| Formula | Case | Method | Average nearest-neighbor distance [Å] | Thickness excluding van der Waals radii [Å] | Substituent–host NN distance in the slab [Å] |
|---|---|---|---|---|---|
| TiS | (11-20) thin film, about 11 Å thick, with O for the outermost S | GGA-PBEsol | 2.284 | 9.025 | 1.971 |